Calculated properties

| formula | space group | system | theory | remark | result |
|---|---|---|---|---|---|
| wurtzite AlN | P63mc | Be on Al's site next to interstitial H, net spin 1 μB at charge -1 and 0 μB at charge -2 | DD-r2SCAN | one charge is never the lowest (negative U); the pair isn't bound at some charges; such values missed their lab check | Franck–Condon energy E$_{FC}$ in final charge state -1, from the ground-state geometry of initial charge state -2 1.33 eV; Huang–Rhys S of the final charge state -1 after a vertical transition at the geometry of charge state -2 19; effective vibrational energy ħΩ of the charge -1 state along the -1/-2 configuration coordinate 66 meV; Franck–Condon energy E$_{FC}$ in final charge state -2, from the ground-state geometry of initial charge state -1 1.73 eV; Huang–Rhys S of the final charge state -2 after a vertical transition at the geometry of charge state -1 21; effective vibrational energy ħΩ of the charge -2 state along the -1/-2 configuration coordinate 78 meV |
| amorphous In-Ga-Zn-O (In:Ga:Zn = 2:1:1) | - | Zn atom (bonded to 4 O; 3.51 Å from the defect) at an O vacancy holding one H (charge -1; as H on metal; the missing O was bonded to 1 In and 2 Ga; nearest metals Ga at 1.9 Å, Ga at 2.0 Å, In at 2.3 Å, In at 3.0 Å and Zn at 3.5 Å) | r2SCAN | not checked against measurements; a learned potential made the glass; it may ionize in a larger cell; metals trap two of the electrons, and in HSE06 such forms are almost never as stable as charge +1; without the cell's charged background, about 0.2 eV higher per unit of positive charge; with the core hole its sign may differ | initial-state contribution to the Zn 1s binding energy shift from the average over Zn atoms in the defect-free film -0.36 eV; ΔE$_B$(Zn 1s, initial state) with respect to the same site in the defect-free cell -0.10 eV |
| 4H-carborundum | - | N-S pair (N$_\text{i}$–S$_\text{C}$), 4H polytype, charge 0, spin 1/2, on the hexagonal site of C, about C1 symmetry, nucleus: Si with 3 C at 1.84 to 1.88 Å, 1 S at 2.14 Å and 1 Si at 2.63 Å, with the most spin | HSE06 | this charge is never the stable one; the isotropic part lacks core polarization | smallest-magnitude principal value of the ²⁹Si hyperfine tensor -79.7 MHz; median-magnitude eigenvalue of A(²⁹Si) -79.9 MHz; ²⁹Si A-tensor eigenvalue of greatest magnitude -168 MHz |
| theta-aluminium oxide | - | Si-N pair (Si$_\text{Al}$–N$_\text{O}$), in its lowest form at each charge | DD-r2SCAN | the supercell may bias an open shell's anisotropy; not checked against measurements | biaxial strain coefficient of the formation energy ((001) plane, tensile strain positive) in charge state +1, Fermi energy at the valence-band maximum -64 meV/%; formation energy strain slope, uniaxial tension ∥ [100], q = +1, E$_F$ − E$_{VBM}$ = 0 -31 meV/% |
| RuCp2 adsorbed on Ru(0001) precovered with 7.5 CO per nm² | - | 1.59 nm² cell | rev-vdW-DF2 | - | net adsorbate charge (Bader partitioning of the electron density) 0.35 e; ΔWF on adsorption -1.26 eV; ω$_{max}$ of the adsorbate (harmonic) 3172 cm-1 |
| polar o-phase (Pca21) HfO$_2$ (110) film with 8 layers of metal ions and vacuum on both sides | - | polar axis c, with 1 × (O added as a peroxide) on each face per 36 Å² cell | one-shot HSE06 on r2SCAN+rVV10 orbitals and geometries | this method missed its lab check; the k-mesh can miss a band edge | ionization energy from the bulk VBM averaged over both surfaces 8.18 eV |
| α-cristobalite SiO$_2$(101) slab bearing 4.9 single silanols (≡Si-OH) per square nanometer of surface | - | band of the O-H stretch of weakly hydrogen-bonded OH bonded to Mo and Si (one mode per cell) at the reacting site after the step O-MoOCl3* + H → O-MoOCl2* + HCl (earlier: MoOCl4 binds at O-H and loses Cl as HCl), 1.6 nm² cell | r2SCAN+rVV10 | not checked against measurements; the product may have lower forms | I$_{IR}$ per cell (E ⊥ surface) 0.8 km/mol |
| reaction [TeF$_2$(OH)$_2$] + HF ⇌ [TeF$_3$(OH)] + H$_2$O in aqueous solution | - | - | PBE0-D3(BJ)/SMD//B3LYP-D4 with no outer waters | not checked against measurements, and ωB97M-V/SMD's mean absolute error on binding constants is 9.3 log units | log_10 K (25 °C) 0.7 |
| O vacancy near the interface of amorphous SiO$_2$ on single-layer MoS$_2$ | - | 6.1 Å into the amorphous SiO2 from interface 1, at a site bonded to 2 Si | r2SCAN+rVV10 | one site in one model; one charge is only metastable; the same calculation in HSE06 missed its lab check | trap energy above the valence band of 1L MoS$_2$, +1/0 transition -0.08 eV |
| the gas-phase abstraction RhH(PF3)4 + NH2 → Rh(PF3)4 + NH3 | - | - | ωB97X-D3(BJ) | - | Hirshfeld charge q(Rh) in the first product -0.02 e; newly formed N–H bond distance in product 2 1.01 Å; N–H Mayer bond order in the second product (new bond) 1.00; q$_{Hirshfeld}$(N) in product 2 -0.33 e |
| beta-Ga2O3 | C2/m | vanadium (V, which isn't a vacancy) on Ga's site, on the Ga site with 6 O neighbours at a mean 2.00 Å, net spin 1 μB at charge +1 and 2 μB at charge 0 | HISS | the host also self-traps holes; such barriers missed their lab check, and real ones can be far lower | classical thermal barrier for hole capture from the 1D configuration-coordinate model, starting charge state 0 0.51 eV; Marcus barrier for hole capture in charge state 0 0.46 eV |
| amorphous In-Ga-Zn-O (In:Ga:Zn = 2:3:1) | - | O atom (bonded to 2 In and 1 Ga; to 2 In and 2 Ga without the defect; 2.13 Å from the defect) at an O vacancy holding one H (charge +1; as H on metal; the missing O was bonded to 1 In, 1 Ga and 2 Zn; nearest metals Zn at 1.9 Å, Zn at 2.0 Å, Ga at 2.1 Å, In at 2.4 Å and In at 3.3 Å) | r2SCAN | such values missed their lab check; a learned potential made the glass; the sign means little, as η is near 1 | ¹⁷O C_Q -3.90 MHz; quadrupole asymmetry parameter η 0.97 |